{"formula": "rock salt calcium oxide", "sg": "Fm3̄m, no. 225", "case": "scandium substituting for calcium (ScCa), 12.5% Sc", "xc": "hybrid DFT (HSE06)", "remark": "doubtful", "net μ_spin per cell [μ_B]": 0.250, "maximum local spin moment [μ_B]": 0.114}
{"formula": "B₄CuLi₆O₁₀", "sg": "P1, no. 1", "case": "neutral lithium monovacancy (VLi) (site 6 of 6), 42-atom cell", "xc": "DFT-PBEsol", "net μ_spin per cell [μ_B]": 1, "maximum local spin moment [μ_B]": 0.595}
{"formula": "Cl₄KOOs", "case": "calcium substituting for potassium (CaK) in a sheet, 1 in 4", "xc": "mBEEF", "remark": "doubtful", "net μ_spin per cell [μ_B]": 1.662}
{"formula": "CaIrO₆Sr₃", "sg": "R3̄c, no. 167", "case": "nitrogen substituting for oxygen (NO), 1 in 24", "xc": "vdW-DF-cx", "remark": "doubtful: the moment doesn't fit the electron count, so bands are partly filled on this k-mesh", "net μ_spin per cell [μ_B]": 4.779, "maximum local spin moment [μ_B]": 0.773}
{"formula": "MgS₃TeZn₃", "sg": "Pm, no. 6", "case": "lithium substituting for zinc (LiZn) (site 3 of 3), 16.7% Li", "xc": "BLYP", "remark": "doubtful", "net μ_spin per cell [μ_B]": 0.249, "maximum local spin moment [μ_B]": 0.098}
{"formula": "AsGa₃NP", "sg": "P3m1, no. 156", "case": "neutral phosphorus monovacancy (VP) (site 1 of 2), 48-atom cell", "xc": "MS-B86bl", "remark": "doubtful", "net μ_spin per cell [μ_B]": 0.997}
{"formula": "thallium cadmium chloride", "sg": "Imma, no. 74", "case": "mercury substituting for thallium (HgTl), 1 in 6", "xc": "r2SCAN+rVV10", "net μ_spin per cell [μ_B]": 1, "maximum local spin moment [μ_B]": 0.470}
{"formula": "In2Ga4PSb5", "sg": "P3m1", "case": "neutral P vacancy, 48-atom cell", "xc": "DFT (LDA)", "remark": "doubtful: the moment doesn't fit the electron count, so bands are partly filled on this k-mesh", "net μ_spin per cell [μ_B]": 0.506, "maximum local spin moment [μ_B]": 0.076}
{"formula": "LaO₆Sc₃", "sg": "R3, no. 146", "case": "neutral lanthanum monovacancy (VLa), 40-atom cell", "xc": "DFT-PBEsol", "net μ_spin per cell [μ_B]": 3, "maximum local spin moment [μ_B]": 0.301}
{"formula": "zinc blende ZnSe", "case": "manganese substituting for zinc (MnZn), 1 in 16", "xc": "r2SCAN+rVV10", "net μ_spin per cell [μ_B]": 5, "maximum local spin moment [μ_B]": 4.393}
{"formula": "Rb3KH4", "sg": "Pm-3m", "case": "O substituting for H (next to 2 K and 4 Rb), 1 in 16", "xc": "DFT (r2SCAN)", "net μ_spin per cell [μ_B]": 1, "maximum local spin moment [μ_B]": 0.651}
{"formula": "RbNaO", "sg": "P4/nmm", "case": "neutral Na vacancy, 24-atom cell", "xc": "PBEsol+D3(BJ)", "net μ_spin per cell [μ_B]": 1, "maximum local spin moment [μ_B]": 0.185}
{"formula": "MgCN2", "sg": "R-3m", "case": "Mn substituting for Mg, 1 in 8", "xc": "DFT (r2SCAN)", "net μ_spin per cell [μ_B]": 5, "maximum local spin moment [μ_B]": 4.360}
{"formula": "M-yttrium niobate", "case": "tellurium substituting for niobium (TeNb), 1 in 8", "xc": "DFT-PBEsol", "net μ_spin per cell [μ_B]": 1, "maximum local spin moment [μ_B]": 0.164}
{"formula": "CdTe₂Zn", "sg": "R3m, no. 160", "case": "indium substituting for zinc (InZn), 1 in 7", "xc": "DFT-PBEsol", "remark": "doubtful", "net μ_spin per cell [μ_B]": 0.235, "maximum local spin moment [μ_B]": 0.030}
{"formula": "rock salt tin telluride", "sg": "Fm3̄m, no. 225", "case": "tantalum substituting for tin (TaSn), 1 in 16", "xc": "HISS", "net μ_spin per cell [μ_B]": 3, "maximum local spin moment [μ_B]": 1.968}
{"formula": "CaMgGe", "sg": "P31m", "case": "neutral Ge vacancy (next to 3 Ca and 6 Mg), 27-atom cell", "xc": "SCAN+rVV10", "remark": "doubtful", "net μ_spin per cell [μ_B]": 0.222, "maximum local spin moment [μ_B]": 0.019}
{"formula": "double perovskite calcium orthotellurate", "case": "silver substituting for calcium (AgCa) (6-fold site), 1 in 12", "xc": "DFT-PBEsol", "net μ_spin per cell [μ_B]": 1, "maximum local spin moment [μ_B]": 0.403}
{"formula": "C40 chromium disilicide", "sg": "P6₂22, no. 180", "case": "scandium substituting for chromium (ScCr), 1 in 9", "xc": "DFT-PBEsol", "remark": "doubtful: the moment doesn't fit the electron count, so bands are partly filled on this k-mesh", "net μ_spin per cell [μ_B]": 0.839, "maximum local spin moment [μ_B]": 0.166}
{"formula": "Cl₆LuNa₃", "sg": "R3, no. 146", "case": "neutral sodium monovacancy (VNa) (site 2 of 3), 30-atom cell", "xc": "DFT-PBEsol", "net μ_spin per cell [μ_B]": 0.998, "maximum local spin moment [μ_B]": 0.148}
{"formula": "Al₅As₅GaP", "sg": "R3, no. 146", "case": "neutral arsenic monovacancy (VAs) (site 1 of 3), 24-atom cell", "xc": "DFT-PBEsol", "remark": "doubtful", "net μ_spin per cell [μ_B]": 0.317, "maximum local spin moment [μ_B]": 0.019}
{"formula": "1T-titanium disulfide", "sg": "P3̄m1, no. 164", "case": "ruthenium substituting for titanium (RuTi), 1 in 9", "xc": "DFT (r2SCAN)", "remark": "doubtful: the moment doesn't fit the electron count, so bands are partly filled on this k-mesh", "net μ_spin per cell [μ_B]": 1.75, "maximum local spin moment [μ_B]": 0.972}
{"formula": "Ga₆S₃Se₂Te", "sg": "P3m1, no. 156", "case": "silicon substituting for gallium (SiGa) (site 5 of 6), 5.56% Si", "xc": "rev-vdW-DF2", "remark": "doubtful", "net μ_spin per cell [μ_B]": 0.218, "maximum local spin moment [μ_B]": 0.017}
{"formula": "InN₄PZn₂", "sg": "Pmn2₁, no. 31", "case": "mercury substituting for indium (HgIn), 1 in 4", "xc": "DFT (LDA)", "remark": "doubtful: the moment doesn't fit the electron count, so bands are partly filled on this k-mesh", "net μ_spin per cell [μ_B]": 0.714, "maximum local spin moment [μ_B]": 0.139}
{"formula": "Sc4CdZnO8", "sg": "F-43m", "case": "neutral Sc vacancy, 28-atom cell", "xc": "TM", "net μ_spin per cell [μ_B]": 3, "maximum local spin moment [μ_B]": 0.449}
{"formula": "CdCsN₃O₆", "sg": "R3, no. 146", "case": "neutral interstitial nitrogen (Nᵢ), 33-atom cell", "xc": "DFT-PBEsol", "net μ_spin per cell [μ_B]": 1, "maximum local spin moment [μ_B]": 0.159}
{"formula": "In₂PSb", "sg": "Pm, no. 6", "case": "neutral phosphorus monovacancy (VP) (site 1 of 3), 24-atom cell", "xc": "DFT (r2SCAN)", "remark": "doubtful", "net μ_spin per cell [μ_B]": 0.319, "maximum local spin moment [μ_B]": 0.028}
{"formula": "CdBi2PbO6", "sg": "R3", "case": "F substituting for O (site 1 of 2), 1 in 24", "xc": "hybrid DFT (HSE06)", "net μ_spin per cell [μ_B]": 1, "maximum local spin moment [μ_B]": 0.174}
{"formula": "AgCNO", "sg": "P2₁/m, no. 11", "case": "tin substituting for nitrogen (SnN), 1 in 8", "xc": "mTASK", "net μ_spin per cell [μ_B]": 1, "maximum local spin moment [μ_B]": 0.307}
{"formula": "3R beta-CCuNS", "case": "manganese substituting for copper (MnCu), 1 in 8", "xc": "vdW-DF2", "net μ_spin per cell [μ_B]": 3.996, "maximum local spin moment [μ_B]": 3.355}
{"formula": "vanadium pentoxide", "sg": "Fdd2, no. 43", "case": "neutral hydrogen interstitial defect (Hᵢ), 28-atom cell", "xc": "SCAN+rVV10", "net μ_spin per cell [μ_B]": 1, "maximum local spin moment [μ_B]": 0.776}
{"formula": "Cd₄SeTe₄Zn", "sg": "Cm, no. 8", "case": "neutral cadmium monovacancy (VCd) (site 3 of 4), 30-atom cell", "xc": "DD-r2SCANH", "remark": "doubtful", "net μ_spin per cell [μ_B]": 2, "maximum local spin moment [μ_B]": 0.238}